Computed values

We ran r²SCAN with hybrid band edges on the a-AlGaO3/GaN heterojunction (remark: a learned potential made the glass; this method failed a lab check: barrier for electrons) and found that its conduction-edge offset (AlGaO3 relative to GaN) is 1.22 eV.
When CuBSe2(101)/Ba3V2O8(01-12) is calculated with r²SCAN+rVV10, the work of separation per unit area is 0.683 J/m2, the shortest nearest-neighbor distance across the interface is 1.89 Å and the interfacial dipole shift is 1.47 eV.
We ran r²SCAN+rVV10 with HSE06 band edges on a film of GaSb(110) on IrAs3(110) and found that its VBO (GaSb relative to IrAs3) is -0.359 eV and its CBO (GaSb relative to IrAs3) is -0.473 eV.
We ran r²SCAN+rVV10 on Fm-3m Cu(111) on Pna21 MgSiN2(100) and found that its shortest nearest-neighbor distance across the interface is 2.10 Å and its interfacial dipole shift is 1.05 eV.